At the r2SCAN+rVV10 level, the etch step (*N)2(*NH)SiF + HF(g) + NH3(g) → (*N)(*NH)SiF2 + *NH + NH3(g) (HF breaking the Si-N back bond (to *N), with NH3 as the proton's relay) on OH/NH-terminated β-Si3N4(0001) (6.0 OH/nm², 6.0 NH/nm²) (cell area 1.50 nm²) (remark: the surface is metastable, as it has a lower form) shows a zero-point correction to the activation barrier (from the adsorbed state) of -0.01 eV, a zero-point correction to the transition-state energy (relative to the separated reactants) of 0.14 eV, a zero-point correction to the co-adsorption energy of both molecules before reaction of 0.15 eV and a zero-point correction to the reaction energy (from the separated reactants to the separated products) of 0.11 eV.
At the r2SCAN+rVV10 level, the etch step F2(g) → 2 F (near the surface, with no covalent bond to it), with none of the surface's bonds parted, where F isn't free, but shares its unpaired electron with O, 2.0 Å away (the first reaction of F2 near the Si-O back bond of (*O)SiF3; once the site has reacted with 2 HF) on α-cristobalite SiO2(101) with an F coverage of 4.9 nm⁻² (1.63 nm² supercell) (remark: its electronic state is in doubt) shows a zero-point correction to the activation barrier (from the adsorbed state) of -0.04 eV and a zero-point correction to the transition-state energy (relative to the separated reactants) of -0.01 eV.
According to r2SCAN+rVV10, the reaction BH3(g) → BH2* + H* (dissociative adsorption) at the two atoms of one dimer (bare Ge and bare Ge) on clean Si(001)-2×1, with its top two layers of Ge (2.36 nm² cell) has a zero-point correction to the activation barrier (from the adsorbed state) of -0.05 eV, a zero-point correction to the transition-state energy (relative to the separated reactants) of 0.04 eV, a zero-point correction to the adsorption energy before reaction of 0.09 eV and a zero-point correction to the reaction energy (from the separated reactants to the product) of 0.06 eV.
At the r2SCAN+rVV10 level, the reaction As (adatom) + P (top layer) → As (top layer) + P (adatom) (an adatom's exchange into the top layer) on unpassivated clean GaP(110) surface (1.25 nm² supercell) shows a zero-point correction to the activation barrier of -0.01 eV and a zero-point correction to the reaction energy of 0.00 eV.
At the r2SCAN+rVV10 level, the etch step (*Si)2(*SiCl)GeCl + HCl(g) → (*Si)2GeCl2 + *SiHCl (HCl breaking the Ge-Si dimer bond; Ge in place of the reacting Si atom) on (2×1)-reconstructed Si(100) carrying one Cl on every dimer atom (1.18 nm² supercell) shows a zero-point correction to the activation barrier (from the adsorbed state) of -0.09 eV, a zero-point correction to the transition-state energy (relative to the separated reactants) of -0.06 eV, a zero-point correction to the adsorption energy before reaction of 0.03 eV and a zero-point correction to the reaction energy (from the separated reactants to the product) of 0.07 eV.
According to r2SCAN+rVV10, the etch step *GaF2 + *N + HF(g) + HF(g) → *GaF2-F + *N-H + HF(g) (HF splitting its H-F bond over GaF2 and N, with a second HF as the proton's relay) on GaN(0001), with three F for every four top Ga atoms (1.05 nm² supercell) (remark: the polar slab has an unscreened field; the saddle covers only a later part of the step) has a zero-point correction to the activation barrier (from the adsorbed state) of -0.05 eV and a zero-point correction to the transition-state energy (relative to the separated reactants) of 0.05 eV.
At the r2SCAN+rVV10 level, the reaction PH3(g) → PH2* + H* (dissociative adsorption) at the two atoms of one dimer (bare Ge and bare Ge) on otherwise H-terminated Ge(001)-(2×1) (2.56 nm² supercell) shows a zero-point correction to the activation barrier (from the adsorbed state) of -0.11 eV, a zero-point correction to the transition-state energy (relative to the separated reactants) of -0.02 eV, a zero-point correction to the adsorption energy before reaction of 0.08 eV and a zero-point correction to the reaction energy (from the separated reactants to the product) of 0.04 eV.
According to r2SCAN+rVV10, the reaction OH* + EtSH → SEt* + H2O (surface group's replacement) on hydroxylated α-Al2O3(0001), with 15.3 bridging OH per nm² (1.37 nm² cell) has a zero-point correction to the activation barrier (from the adsorbed state) of 0.02 eV, a zero-point correction to the transition-state energy (relative to the separated reactants) of 0.04 eV and a zero-point correction to the adsorption energy before reaction of 0.01 eV.